Task: estimate the HSE06 result for CsCuZrTe3 in Cmcm.
Answer: calculated Eg^dir 0.26 eV and calculated Eg^SOC 0.00 eV